Computed values

Task: estimate the r2SCAN result for Ca2IrO4 [P-62m] (remark: the magnetic order is undecided).
Answer: maximum magnetic moment on an individual atom 0.45 μ_B, spontaneous magnetization 0.05 T, magnitude of the spin polarization at the Fermi level 41 % and min(E_non-FM) − E_FM -4 meV per magnetic atom

Task: estimate the r2SCAN+rVV10 result for Ta4BTe8 [Pbam].
Answer: width of the hyperbolic energy window 0.00 eV, C* (CIE L*C*h) 2, CIELAB lightness 68.6, redness (a*) -1, b* component in CIE L*a*b* color space -2 and lowest of the three principal plasma energies 0.80 eV

Task: estimate the r2SCANh result for pyrochlore terbium tin oxide.
Answer: formation enthalpy -2.87 eV/atom

Q: What does PBEsol give for InGeTe [R-3m]?
A: The mean atomic volume is 30.8 Å³ per atom.

Task: estimate the r2SCAN result for Sc2TaC2 [C2/c].
Answer: density ρ 6.73 g/cm^3, E_hull (compound itself excluded from the hull) -14 meV/atom, cohesive energy (E_coh) 6.95 eV/atom and electronic density of states at the Fermi level N(E_F) 0.32 per eV per atom

Q: What does PBEsol give for the (121) face of Ga5Ni2Y [Immm, No. 71] (spin polarisation off)?
A: The electron work function is 4.28 eV.

Q: What does r2SCAN give for GaMgY [P-62m, No. 189]?
A: The luminous transmittance in daylight (10 nm film) is 18 %, the LSPR quality factor −ε′/ε″ (λ = 633 nm) is 0.09, the R at 633 nm is 60 %, the reflectance contrast between polarisations at 633 nm is 2 points, the ⟨ε_2^inter⟩ (λ = 800–2500 nm) is 36.2 and the spectrally averaged (700–1350 nm) volume-normalised absorption of a small nanosphere in water is 3.5 μm² per μm³.

Task: estimate the r2SCAN result for InMgNa2 [F-43m, No. 216].
Answer: density ρ 3.05 g/cm^3, E_hull (compound itself excluded from the hull) 10 meV/atom, cohesive energy (E_coh) 1.69 eV/atom and electronic density of states at the Fermi level N(E_F) 0.40 per eV per atom

Task: estimate the r2SCANh result for AuTb3O6 [P-1, No. 2] (remark: without LO-TO splitting).
Answer: top zone-centre optical mode 666 cm-1

Q: What does r2SCAN give for Pd3Ca2O8 [C2/m, No. 12]?
A: The high-frequency dielectric constant is 6.24, the minimum optical phonon frequency at q = 0 is 163 cm-1 and the highest phonon frequency at Γ with the non-analytical term correction is 666 cm-1.

Task: estimate the r2SCANh result for Ho2Sn2O7 [Fd-3m].
Answer: static ε_r 18.3

Q: What does r2SCANh give for Hg2CuBS4 [I-42m, No. 121] (remark: without LO-TO splitting)?
A: The top zone-centre optical mode is 580 cm-1.

Task: estimate the rev-vdW-DF2 result for alpha-samarium metal [R-3m, No. 166] (remark: 4f moments left out).
Answer: magnetic moment per atom 0.00 μB/atom

Task: estimate the r2SCAN+rVV10 result for Sn2ZnCdAs4 [I-4, No. 82].
Answer: incompressibility 61 GPa

Task: estimate the r2SCAN+rVV10 result for Li3H2 [R-3m, No. 166].
Answer: lowest of the three principal plasma energies 2.24 eV, principal plasma energy ratio ħω_p,mid/ħω_p,max 1, solar absorptance α_s (flat surface) 53 %, luminous transmittance in daylight (10 nm film) 89 %, LSPR quality factor −ε′/ε″ (λ = 633 nm) 0.00 and R at 633 nm 50 %

Task: estimate the r2SCAN, with independent particles result for Sc5BiSb4 [C2/m].
Answer: extinction coefficient k of the film at 365 nm 2.46 and film refractive index at 365 nm 2.78

Q: What does r2SCAN give for the (10-1) face of Nb3LaO9 [P21/m, No. 11]?
A: The valence band maximum below the vacuum level is 7.12 eV.

Task: estimate the r2SCAN result for Ga3Ca5 [I4/mcm, No. 140].
Answer: shear modulus G 18 GPa and elastic modulus 47 GPa

Q: What does r2SCAN+rVV10 give for the (111) face of dicalcium stannate [Pbam, No. 55]?
A: The surface energy γ is 1.31 J/m².

Q: What does Boltzmann equation in PET-MAD, on a structure that the potential relaxed and DFT didn't give for InF3 [R-3c] (temperature: 300)?
A: The wave-like tunneling fraction of κ_L at 300 K from the Boltzmann transport equation with a machine learning potential is 7.56 %, the fraction of the scattering of heat-carrying phonons arising from four-phonon (4ph) processes at 300 K in a Boltzmann transport calculation with a machine learning interatomic potential (MLIP) is 16.9 %, the MFP below which phonons contribute 50% of κ_lat at 300 K (ML potential, BTE) is 13.4 nm, the BTE-calculated a-axis lattice thermal conductivity κ_L at T = 300 K using a machine learning potential (MLP) is 3.75 W/m-K, the lattice thermal conductivity along the b axis at 300 K from the Boltzmann transport equation with a machine-learning potential is 3.75 W/m-K and the κ_L along c at 300 K (MLIP-BTE) is 6.86 W/m-K.

Task: estimate the r2SCAN+rVV10 result for the (11-2) surface of TlAgCd2Se4 [Cm].
Answer: surface energy γ 0.46 J/m²

Q: What does r2SCAN give for TaYbBa2O6 [Fm-3m, No. 225]?
A: The computed minimum direct band gap is 1.05 eV.

Task: estimate the r2SCAN result for Zr3AlN4 [Pm-3m, No. 221].
Answer: shear modulus G 134 GPa and elastic modulus 340 GPa

Task: estimate the r2SCAN result for CuZn2AlS4 [I-42m].
Answer: electronic dielectric permittivity ε_el (r2SCAN meta-GGA) 5.73

Q: What does Boltzmann equation in r2SCAN, with Ti's mass set to 91.2 give for TiZrCa2Ge2O10 [P-1, No. 2] (temperature: 300, mass of: Ti, mass: 91.2)?
A: The relative coherence contribution to the lattice thermal conductivity at 300 K (BTE, r2SCAN, one element's mass changed) is 18.35 %, the 4-phonon to total scattering rate ratio τ_4ph⁻¹/τ_tot⁻¹ for heat-carrying modes with one element's mass rescaled (phonon BTE, r2SCAN, 300 K) is 11.7 %, the Λ_50 at 300 K (phonon BTE, r2SCAN, mass of one element changed) is 11.7 nm, the a-axis lattice thermal conductivity κ_lat at 300 K with mass substitution on one element (r2SCAN, phonon BTE) is 3.03 W/m-K, the r2SCAN lattice thermal conductivity κ_lat in the b direction at 300 K from the Boltzmann transport equation with one element's mass altered is 3.44 W/m-K and the r²SCAN Boltzmann transport lattice thermal conductivity κ_lat along c at 300 K with an artificial mass for one element is 3.10 W/m-K.

Task: estimate the PBEsol result for La5B2O2N4 [C2/m].
Answer: formation enthalpy -1.92 eV/atom

Q: What does PBEsol, for the best-conducting or the mean polarisation give for InLa2Sb4 [P-4m2, No. 115] (wavelength: 555, thickness: 200) (remark: above a zero of ε1 at 1.32 eV that is too damped to count)?
A: The lowest plasmon energy (best-conducting or mean polarization) is 13.51 eV.

Task: estimate the r2SCAN result for Ti5N2 [C2/c, No. 15].
Answer: shear modulus G 97 GPa and elastic modulus 247 GPa

Q: What does r2SCAN give for HfZr2N4 [Pnma]?
A: The mean atomic volume is 11.7 Å³ per atom.

Task: estimate the r2SCAN result for the (112) surface of Ta3W4 [I4/mmm].
Answer: surface energy γ 3.36 J/m²

Task: estimate the HSE06+D3 result for copper(I) tetrathiophosphate [Pmn21, No. 31].
Answer: computed band gap E_g 2.49 eV

Q: What does r2SCAN give for Na2ZnPtO4 [P2/c] (temperature: 300)?
A: The lattice thermal conductivity along the c axis at 300 K (BTE, r2SCAN) is 9.55 W/m-K.